{"compound": "GdVO3", "space_group": "Pm-3m, cubic", "system": "in the unit cell of PrVO3", "method": "GGA-PBEsol", "remark": "doubtful", "largest spin moment on one atom [μB]": 6.568}
{"compound": "Cu2TiSe2Te", "space_group": "Imm2, orthorhombic", "system": "(001)-plane biaxial strain: +1.5%", "method": "DFT-LDA", "mean electron effective mass [m_e]": 1.14}
{"compound": "Ti4CoCu8Al3", "space_group": "P4/mmm, tetragonal", "system": "(001)-plane biaxial strain: +1.6%", "method": "HSE06 hybrid DFT", "remark": "doubtful: the cells may be in different spin or electronic states, so their differences needn't come from the stated change", "density of states within about 0.4 eV of the Fermi level [states/eV per atom]": 0.394, "spin polarisation near the Fermi level [%]": 8.44, "largest spin moment on one atom [μB]": 2.214}
{"compound": "ordered La4AsTe2Se0.5S0.5", "space_group": "C2/m, monoclinic", "method": "optB88-vdW", "remark": "doubtful: it includes the strain energy of another functional's geometry", "formation energy [eV/atom]": -1.80}
{"compound": "ordered Mg2SnS1.5Se1.5", "space_group": "Cm, monoclinic", "method": "BLYP", "remark": "doubtful: it includes the strain energy of another functional's geometry", "formation energy [eV/atom]": -1.06}
{"compound": "rock salt ScP", "method": "PBEsol+SOC", "density of states within about 0.2 eV of the Fermi level [states/eV per atom]": 0.132}
{"compound": "Mo5Ge", "space_group": "Cmmm, orthorhombic", "method": "SevenNet-l3i5 (machine-learned potential)", "formation energy [eV/atom]": -0.01}
{"compound": "Al2NP", "space_group": "R3m", "method": "PET-MAD-S 1.6+D3(BJ) (machine-learned potential)", "shear modulus (Hill average) [GPa]": 68.43, "Young's modulus (Hill average) [GPa]": 173.5, "elastic constant C11 [GPa]": 209.8, "elastic constant C12 [GPa]": 61.01, "elastic constant C13 [GPa]": 74.22, "elastic constant C33 [GPa]": 300.2}